Simulation summary

| Formula | Space group | Case | Functional | Remark | Result |
|---|---|---|---|---|---|
| TaSi4C3Ge2 | Cm | - | r²SCAN | - | mean distance from the Ta site to its 2 nearest neighbours 2.097 Å |
| LiSr2AgO4 | #123 | - | r²SCAN | without LO-TO splitting | highest zone-center phonon 584 cm⁻¹ |
| Ca2C | #225 | - | HSE06 | - | formation energy 0.36 eV per atom |
| FrNa2AsS4 | I-42m | - | r²SCAN | without LO-TO splitting | highest zone-center phonon 402 cm⁻¹ |
| 1T-vanadium(IV) selenide | - | +2% strain applied along the [0001] axis | LDA (VWN) | - | magnetic moment 0.15 μB per atom |
| Ta2NbAsP2 | #38 | - | PET-MAD-S 1.6 (machine-learned potential) | without LO-TO splitting | highest zone-center phonon 375 cm⁻¹ |
| Ag2AlBS4 | #82 | - | PET-OMat-S (machine-learned potential) | - | formation energy -0.50 eV per atom |
| TaSi2C3 | #156 | - | LDA | - | formation energy 0.00 eV per atom |